DFT results

We ran HSE06 on Mg7Co2O9 in C2/m and found that its magnetization M is 0.00 μB/atom.
We ran r2SCAN on Sr₃Ca₃CuNi₄O₁₅ in P1, #1 and found that its E_form is -2.03 eV per atom.
When SrLaAlTiO₆ in R3, #146 is calculated with r²SCAN+U, the computed energy gap is 3.54 eV.
We ran r2SCAN on the (100) surface of Ta2Co2GeSi in P-4m2 (no spin) (remark: may be polar) and found that its surface energy is 2.93 J m-2.
We ran RPA on RPBE's orbitals, for r²SCAN's lowest face on MgTiO₂ in P6̄m2, #187 and found that its RPA surface energy is 1.75 J m-2.
We ran r2SCAN on La₄Cu₃Si₃HI in P3m1, #156 (remark: the magnetic order is undecided) and found that its magnetization M is 0.06 μB/atom.
When KPbBiTeO6 in R3 is calculated with r2SCAN, the E_form is -1.33 eV per atom.
We ran r2SCAN on the (0001) face of Hf₂Ag₂N in P3̄m1, #164 and found that its E_vac − E_F is 3.79 eV.
When LiHf₂ZrS₆ in P3̄1m, #162 is calculated with r2SCAN, the E_form is -1.79 eV per atom.
When the (010) surface of NaNi2AlO6 in Pmm2 (no spin) is calculated with r²SCAN+U+rVV10, the VBM depth below vacuum is 6.86 eV.
When CsRbMn2Zn2As4 in C222 is calculated with r2SCAN, the V/N is 25.5 A^3/atom.
We ran r2SCAN on Ni5Ge3 in I4/mmm and found that its modulus of rigidity (G) is 31 GPa and its Young's modulus is 88 GPa.